First-principles data

With r2SCAN on HSE06 geometries, we obtain for a Ti_Hf center in ferroelectric orthorhombic hafnia (Q = -2, S = 1, ~C1) (remark: the electron may be partly the host's own) a net spin on all the Hf atoms of 0.16 electrons, a net spin on all the O atoms of 0.27 electrons and a net spin on all the Ti atoms of 1.58 electrons.